Calculated properties

SrMgSi [#194]
functional: r2SCAN
energy above the convex hull: 74 meV atom⁻¹
cohesive energy of the solid: 3.13 eV per atom
mass per unit volume: 2.89 g/cm³

Li2Co(CO3)(SO4) [#11]
functional: r²SCAN+U
Bader partial charge averaged over Li sites: 0.92 e
Bader partial charge averaged over Co sites: 1.47 e
Bader partial charge averaged over C sites: 2.36 e
Bader partial charge averaged over S sites: 4.11 e
Bader partial charge averaged over O sites: -1.40 e

Ca3Au2Ga4 [#12]
functional: r2SCAN
Au 5d PDOS per atom integrated over occupied states: 9.7
occupied Au 5d band center relative to the Fermi level: -4.80 eV
Ga 4s PDOS per atom integrated over occupied states: 1.3
occupied Ga 4s band center relative to the Fermi level: -6.24 eV
Ga 4p PDOS per atom integrated over occupied states: 2.7
occupied Ga 4p band center relative to the Fermi level: -2.35 eV

CaCd3F8 [#221]
functional: r2SCAN
energy spacing of the two uppermost valence bands: 0.00 eV

K3OCl [Pnma]
functional: r²SCAN+rVV10 shifted to the HSE06 gap
static refractive index n(0): 1.61
ε_∞: 2.58
refractive index at a wavelength of 589 nm: 1.67
static electronic birefringence: 0.003
birefringence at 589 nm: 0.004
direct absorption onset at α = 1 μm⁻¹: 2.46 eV

Co2NiRh [#119]
functional: r2SCAN
CIELAB lightness: 85
redness (a*): 0.00
yellowness (b*): -1
C* value in CIELAB color space: 1

Au2S [Pn-3m]
functional: r²SCAN shifted to the HSE06 gap
direct absorption onset at α = 10 μm⁻¹: 3.46 eV
direct contribution to the absorption coefficient at 589 nm: 0.00 per μm
ideal solar cell efficiency for a 0.5 μm thick absorber with direct absorption only: 5.8 %

Ni3Pt [#44]
functional: r2SCAN
Ni 3d projected DOS at the Fermi level (states/eV per Ni atom): 1.04
Pt 5d projected DOS at the Fermi level (states/eV per Pt atom): 0.50